Task: estimate the r2SCAN result for Hf4GaSnN2 (space group P-6m2).
Answer: L* 78, color coordinate a* -2, CIELAB b* -3 and CIELAB chroma C* 3

Q: What does r2SCAN give for Ag4Zn5Al2 (space group P2/m)?
A: The L* is 89, the color coordinate a* is 0.00, the CIELAB b* is -2 and the CIELAB chroma C* is 2.

Q: What does r2SCAN give for LaPtAu11 (space group C2/m)?
A: The L* is 80, the color coordinate a* is 0.00, the CIELAB b* is 5 and the CIELAB chroma C* is 5.

Task: estimate the r2SCAN result for Zr4Cu2In5 (space group P2/m).
Answer: L* 78, color coordinate a* 0.00, CIELAB b* 4 and CIELAB chroma C* 4

Q: What does r2SCAN give for Ti5C3As2 (space group R-3m)?
A: The L* is 75, the color coordinate a* is 3, the CIELAB b* is 1 and the CIELAB chroma C* is 3.

Q: What does r2SCAN+rVV10 give for AuTe2I (space group Pmma)?
A: The L* is 75, the color coordinate a* is 2, the CIELAB b* is 8 and the CIELAB chroma C* is 9.

Task: estimate the r2SCAN result for Ba2AuGa7 (space group P4mm).
Answer: L* 80, color coordinate a* 1, CIELAB b* 0.00 and CIELAB chroma C* 1

Task: estimate the r2SCAN result for RhPt2Zn (space group Cmmm).
Answer: L* 87, color coordinate a* -1, CIELAB b* 7 and CIELAB chroma C* 7